[r²SCAN] CsBaI3 [Pnma], (100) face, film thickness 9.1 Å: surface energy per unit area = 0.13 J/m^2
[PBE+D3(BJ)] InGa2AlP4 [Cm], (010) face, film thickness 4.0 Å (remark: doubtful: it includes the strain energy of another functional's geometry): surface energy per unit area = 0.80 J/m^2
[PBE+D4] zinc-blende GaP [F-43m], (110) surface, 9.6 Å film: surface energy per unit area = 1.10 J/m^2; vs experiment: surface energy = 1.9 J/m² (zinc-blende, (110) face)
[MACE-MPA-0 (machine-learned potential)] CoNiCu [P3m1], (11-20) surface, 4.9 Å film: surface energy per unit area = 2.12 J/m^2
[LDA] Cd3S2Se [P3m1], (11-20) face, film thickness 8.5 Å (remark: doubtful: it includes the strain energy of another functional's geometry): surface energy per unit area = 0.45 J/m^2
[PBE] InYAl2N4 [P3m1], (11-20) face, film thickness 5.1 Å: surface energy per unit area = 1.16 J/m^2
[r²SCAN] TlAs [F-43m], (110) face, film thickness 6.7 Å (remark: doubtful: it includes the strain energy of another functional's geometry): surface energy per unit area = 0.41 J/m^2
[LDA] hexagonal Na3Bi [P63/mmc], (0001) surface, 19.3 Å film: surface energy per unit area = 0.35 J/m^2
[PBEsol] MgZnO2 [P4/mmm], (110) face, film thickness 10.6 Å: surface energy per unit area = 0.86 J/m^2
[r²SCAN] β-germanium(IV) nitride, (0001) face, film thickness 7.8 Å: surface energy per unit area = 2.29 J/m^2
[LDA] titanium(II) oxide [P-6m2], (11-20) face, film thickness 8.4 Å (remark: doubtful: it includes the strain energy of another functional's geometry): surface energy per unit area = 2.84 J/m^2
[PET-MAD-S 1.6 (machine-learned potential)] Cd2ZnS2Se [Imm2], (010) surface, 12.1 Å film: surface energy per unit area = 0.47 J/m^2
[PET-OMAD-S (machine-learned potential)] scandium orthotantalate [Cmmm], (100) face, film thickness 6.7 Å: surface energy per unit area = 1.50 J/m^2
[PET-OMat-S (machine-learned potential)] Ga5AsSb4 [Cm], (010) face, film thickness 8.5 Å: surface energy per unit area = 0.45 J/m^2
[PBE] gallium(III) antimonide-I, (110) face, film thickness 10.8 Å (remark: doubtful: it includes the strain energy of another functional's geometry): surface energy per unit area = 0.48 J/m^2
[PBEsol] TiW2 [Fmmm], (001) surface, 13.3 Å film: surface energy per unit area = 3.27 J/m^2
[PBE] NaHFCl [R3m], (11-20) face, film thickness 10.2 Å: surface energy per unit area = 0.12 J/m^2
[rev-vdW-DF2] ScInN2 [P4/mmm], (110) face, film thickness 6.8 Å (remark: doubtful: it includes the strain energy of another functional's geometry): surface energy per unit area = 1.16 J/m^2
[MACE-MPA-0 (machine-learned potential)] KNiFeAs2 [I-4m2], (100) face, film thickness 3.8 Å: surface energy per unit area = 0.76 J/m^2
[MACE-MPA-0 (machine-learned potential)] magnesium chromate(VI) [I41/amd], (110) face, film thickness 9.4 Å: surface energy per unit area = 0.54 J/m^2
[PBEsol] PdAuSn8 [C222], (100) face, film thickness 13.2 Å (remark: doubtful: it includes the strain energy of another functional's geometry): surface energy per unit area = 0.76 J/m^2
[AM05] WMoSi4 [Cmmm], (010) surface, 11.8 Å film (remark: doubtful: it includes the strain energy of another functional's geometry): surface energy per unit area = 2.82 J/m^2
[LDA+U] titania-II [Pbcn], (001) face, film thickness 9.9 Å (remark: doubtful: it includes the strain energy of another functional's geometry): surface energy per unit area = 1.48 J/m^2; vs experiment: TiO2 (rutile, P42/mnm): mean surface energy = 2.2 J/m² (anhydrous surface)
[PBEsol] Cs5RbCl6 [P-3m1], (10-10) face, film thickness 12.6 Å: surface energy per unit area = 0.28 J/m^2